When the band of the O-H stretch of hydrogen-bonded OH bonded to Hf and Si (one mode per cell) at the reacting site before the step O-HfI3* + H → O-HfI2* + HI (earlier: HfI4 binds at O-H and loses I as HI) on α-cristobalite SiO2(101) surface with 4.9 single silanol groups per nm² (cell area 1.6 nm²) is calculated with PBEsol (remark: not checked against measurements), the infrared intensity (per cell, field normal to the surface) is 2.6 km/mol.